At the DFT (PBEsol) level, RbRhSe2 (R3m, no. 160) (remark: without LO-TO splitting) shows a maximum zone-center phonon frequency (no LO-TO splitting) of 234 cm⁻¹. According to DFT (PBEsol), MgSc2HfO6 (R3, no. 146) has an a-axis length of 5.300 Å, a lattice parameter c of 14.15 Å, a crystallographic density D_x of 5.624 g/cm3 and a mean nearest-neighbour distance of 2.042 Å. According to hybrid DFT (HSE06), Sr2AgMg (Amm2, no. 38) has a wavenumber of the lowest-lying optical phonon at the Brillouin zone centre (negative if imaginary) of 70.62 cm⁻¹. At the DFT (PBEsol) level, Au2CuSn (Pm) shows a speed of sound (longitudinal, polycrystalline) of 2.862 km s⁻¹, an aggregate shear-wave velocity V_S of 1.194 km s⁻¹ and a Θ_D (elastic) of 153.8 K. According to GFN1-xTB (tight binding), B5P2As2Sb (R3m, no. 160) has an atomic volume of 13 A^3/atom. At the DFT (PBEsol) level, LaYTa2O8 (P2, no. 3) (+1.2% biaxial strain in the (001) plane) shows a ΔE vs. the undeformed cell of 2.698 meV atom⁻¹ and an average in-plane stress (σ_xx + σ_yy)/2 (tensile > 0) of 2.745 GPa. According to MS-PBEl, WO3 (P4/nmm, no. 129) (-3.6% biaxial strain in the (100) plane) (remark: doubtful: the cell's symmetry or starting geometry may have kept it from a lower structure) has a ΔE vs. the undeformed cell of 57.20 meV atom⁻¹ and an average in-plane stress (σ_xx + σ_yy)/2 (tensile > 0) of -3.429 GPa. According to DFT (PBEsol), AlBNAs (R3m) (-2% biaxial strain in the (11-20) plane) has a ΔE vs. the undeformed cell of 11.98 meV atom⁻¹ and an average in-plane stress (σ_xx + σ_yy)/2 (tensile > 0) of -7.825 GPa. According to r2SCAN+SOC, Ta2Pb (I4/mmm, no. 139) has a formation energy per atom of 0.3 eV atom⁻¹. At the hybrid DFT (HSE06) level, MgGa2S2Te2 (C2, no. 5) shows a Θ_D (elastic) of 239.8 K. At the PET-MAD-S 1.6 (machine-learned potential) level, ordered Sr0.25Ca0.75S (Cmmm, no. 65) shows a Voigt–Reuss–Hill shear modulus of 38.38 GPa, a VRH Young's modulus of 94.14 GPa, a Hill-averaged Poisson ratio of 0.227, a speed of sound (longitudinal, polycrystalline) of 6.154 km s⁻¹, an aggregate shear-wave velocity V_S of 3.659 km s⁻¹ and a Θ_D (elastic) of 416.2 K. According to AFQMC, Ga2BAs3 (Imm2, no. 44) has an E_coh of 3.690 eV atom⁻¹.